We ran LAK on r2SCAN geometries on an O atom (neighbours Ga at 1.91 Å (which has 3 O), Zn at 1.92 Å (4 O), Zn at 1.94 Å (3 O), Zn at 2.09 Å (4 O); 2.81 Å from the defect) at an O vacancy (charge +1; the missing O was bonded to 1 In, 1 Ga and 1 Zn; nearest metals Ga at 1.6 Å, Zn at 2.4 Å, In at 3.3 Å, Zn at 3.3 Å and Zn at 3.4 Å) in amorphous InGaZnO4 of low density (5.24 g/cm³) (remark: a learned potential made the glass; this form is never the stable one in HSE06) and found that its net s spin on the atom (in its PAW sphere) is 0.007 electrons and its net p spin on the atom (in its PAW sphere) is 0.063 electrons.